| formula | symmetry | case | functional | remark | ¹¹⁹Sn isotropic hyperfine parameter [MHz] | anisotropic ¹¹⁹Sn hyperfine coupling constant b (A∥ = a + 2b) [MHz] |
|---|---|---|---|---|---|---|
| rutile SnO2 | P42/mnm | In on Sn's site, charge 0, spin 1/2, about Cs symmetry, nucleus: Sn with 6 O at 2.06 to 2.08 Å, 4.78 Å from the atom with the most spin, mean of 2 alike | HSE06 hybrid DFT | the isotropic part lacks core polarization | 17.1 | -0.86 |